ZnO (P63mc) with Mo on 6.25% of the Zn sites (2.6×10²¹ cm⁻³), periodic array of neutral dopants, at the undoped r2SCAN lattice, site symmetry m, no spin-orbit coupling by DFT (r2SCAN) (remark: not checked against measurements; another form is close in energy, and other methods may prefer it) -> rigid-band Fermi level above the CBM of the pristine host at the same electron density 1.769 eV, DOS at the Fermi level in the rigid-band approximation (undoped host, same electron density) 3.3e+21 per eV per cm³
amorphous In-Zn-O with In:Zn = 1:5, Zn atom (bonded to 4 O; 3.97 Å from the defect) at an O vacancy holding one H (charge -1; as H on metal; the missing O was bonded to 4 Zn; nearest metals Zn at 1.7 Å, Zn at 1.8 Å, Zn at 1.9 Å, Zn at 2.1 Å and Zn at 3.2 Å) by DFT (r2SCAN) (remark: not checked against measurements; a learned potential made the glass; it may ionize in a larger cell; metals trap two of the electrons, and in HSE06 such forms are almost never as stable as charge +1; without the cell's charged background, about 0.2 eV higher per unit of positive charge; with the core hole its sign may differ) -> initial-state chemical shift of the Zn 1s binding energy from its mean in the defect-free film -0.25 eV, initial-state Zn 1s core-level binding energy shift relative to the same atom in the defect-free structure -0.23 eV
Ge dangling bond (backed by two Ge and one Si) with added SH near the interface of SiO2 on relaxed Si0.25Ge0.75(001), 0.5 Å deep in Si0.25Ge0.75, measured from interface 2 by hybrid DFT (HSE06) (remark: one site in one model; the site was built around H, so may be tight; a lower structure may be missing; the passivant also bonds to other atoms; its rebonding leaves an atom further out short of a bond; its depth differs with its charge; not checked against measurements) -> dissociation energy into the defect plus a free SH radical (positive if bound), charge +1 conserved 1.70 eV
hexagonal molybdenum monophosphide (space group #187), cleavage along the (11-20) plane, WC-type, cleaved between atomic planes spaced 1.62 Å apart, both surfaces Mo/P-terminated by PBEsol on rescaled r²SCAN geometries (remark: not checked against measurements; may be of another magnetic state; may depend on the slab's thickness) -> relaxed work of separation W_sep in the 1×1 surface cell (both surfaces combined) 5.53 J/m^2
monoclinic ZrO2 (space group P21/c), Sc on Zr's site next to Ta on Zr's site, charge +1, spin 1/2, about C1 symmetry, nucleus: O with 3 Zr at 2.05 to 2.20 Å, 2.71 Å from the atom with the most spin by PBEsol on HSE06 geometries -> isotropic ¹⁷O hyperfine constant A_iso -6.57 MHz, A_dip(¹⁷O) (A∥ = A_iso + 2A_dip) -12.5 MHz, ¹⁷O CQ -1.57 MHz, ∫(ρ↑ − ρ↓) dV over the atom's Voronoi cell 0.080 electrons
gallium monoarsenide, complex formed by the Ga vacancy and a Si dopant on a Ga site, charge 0, spin 1, about C1 symmetry, nucleus: As with 1 Si at 2.36 Å and 2 Ga at 2.46 to 2.48 Å, 3.9 Å from the atom with the most spin by DD-PBE0 on HSE06 geometries (remark: the ground state is unsure; the sign means little, as η is near 1) -> quadrupole coupling constant e²qQ/h of ⁷⁵As 68.3 MHz
wurtzite AlN (space group P63mc), Pt on Al's site, charge +1, spin 1, about C3v symmetry, nucleus: Al with 4 N at 1.88 to 1.90 Å, 5.39 Å from the atom with the most spin, mean of 3 alike by hybrid DFT (HSE06) -> e²qQ/h of ²⁷Al 1.90 MHz, η_EFG 0.06, ∫(ρ↑ − ρ↓) dV over the atom's Voronoi cell -0.001 electrons
H elimination from adsorbed Ir(hfac)(CO)2, Ir(hfac)(CO)2* → Ir(CF3C(O)CC(CF3)O)(CO)2* + H*, on Ir(111) at a NH precoverage of 5.6 nm⁻², 1.61 nm² cell, hfac: hexafluoroacetylacetonate by harmonic transition-state theory on r²SCAN+rVV10//rev-vdW-DF2 (remark: the same calculation in rev-vdW-DF2 missed its lab check on clean surfaces' barriers; the layer has a lower arrangement that the search missed; the barrier may be too high, as the path starts above the reactants' lowest state; counts from the reactant's rearranged layer; the top may be too high, as its layer is in a higher form than the reactant's; the search may have missed a lower arrangement of the layer; may be too fast, as any rise to the separated fragments isn't counted) -> log10(reaction probability per collision from the gas) at 300 °C, site blocking by the layer ignored 0.0
4H-SiC (space group P63mc), Al on Si's site next to interstitial F, 4H polytype, charge 0, on the Si site with 4 C at 1.88 to 1.89 Å, atom: F with 1 C at 1.46 Å and 1 Al at 1.72 Å, part of the defect by PBEsol ΔSCF on r²SCAN geometries (remark: such values missed their lab check, which had only other elements) -> F 1s core-level binding energy shift relative to substitutional F on the C site in charge state +1 -0.34 eV
As dangling bond (backed by two Ga and one In) with added OH near the interface of Al2O3 on In0.5Ga0.5As(110), interface 1 (upper (110) face of In0.5Ga0.5As under Al2O3), 0.6 Å into In0.5Ga0.5As by HISS (remark: one site in one model; the defect moves or rebonds away from this site; the site was built around H, so may be tight; a lower structure may be missing; the passivant also bonds to other atoms; a nearby site is lower; a lower state of another sort isn't counted; not checked against measurements) -> dissociation energy into the defect plus a free OH radical (positive if bound), charge 0 conserved 3.06 eV
post-reaction complex of the gas-phase protolysis HfH3(CH3O) + H2 → HfH4 + CH3OH, spin-zero state by ωB97M-V//ωB97X-D3(BJ) (remark: not checked against measurements) -> H − H(separated reactants) at 298 K 131.9 kJ mol⁻¹
the reaction Si3H8* → SiH3SiH2SiH2* + H* on Si-terminated tetragonal WSi2(112) precovered with 9.6 CO per nm², 1.24 nm² cell by RPBE//rev-vdW-DF2 (remark: the layer has a lower arrangement that the search missed; the surface itself rearranges; counts from the reactant's rearranged layer; the top may be too high, as its layer is in a higher form than the reactant's; the search may have missed a lower arrangement of the layer; may include a further rebuilding of the surface; the layer is metastable; only an estimate, as no saddle converged) -> ETS relative to the gas-phase reactant 1.92 eV